First-principles data

When the band of the umbrella of CH3 bonded to Si (2 modes per cell) at the reacting site after the step O-H* + SiMe3(NMe2) → O-SiMe2(NMe2)* + CH4 on amorphous SiO2 slab bearing 4.1 OH per square nanometer of surface (1.5 nm² per periodic cell) is calculated with DFT (PBEsol) (remark: not checked against measurements; one small patch, and a learned potential made the glass; the product may have lower forms; rough, from few k-points), the infrared intensity (per cell, summed over both in-plane directions) is 48 km/mol.
We ran DFT (PBEsol) on the band of the bend of NH bonded to two Si (mixed with the antisymmetric Si-N stretch of NH bonded to two Si; one mode per cell) at the reacting site after the step N-H* + Hf(NMe2)4 → N-Hf(NMe2)3* + HNMe2 on β-Si3N4(0001) with surface densities of 6.0 nm⁻² for NH2 and 6.0 nm⁻² for NH (1.5 nm² per periodic cell) (remark: not checked against measurements; the product may have lower forms; rough, from few k-points) and found that its infrared intensity (per cell, summed over both in-plane directions) is 520 km/mol.
When the band of the Si-Si stretch of SiH2 bonded to two Si (mixed with the motion of the slab's own bonds; the lower in wavenumber of 2 such; one mode per cell) at the reacting site after the step SiH2(g) → SiH2* (at the two atoms of one dimer (bare Si and bare Si)) on clean Si(001)-2×1 (2.4 nm² cell) is calculated with DFT (PBEsol) (remark: not checked against measurements; the product may have lower forms; less sure, as it couples to atoms that were held), the infrared intensity (per cell, field normal to the surface) is 0.0 km/mol.
When the band of the O-H stretch of OH bonded to two Al (the higher in wavenumber of 2 such; 7 modes per cell) on hydroxylated alpha-Al2O3 (0001) carrying 15.3 × 10¹⁴ bridging OH/cm² (1.4 nm² per periodic cell) is calculated with DFT (PBEsol) (remark: not checked against measurements), the infrared intensity (per cell, field normal to the surface) is 86 km/mol.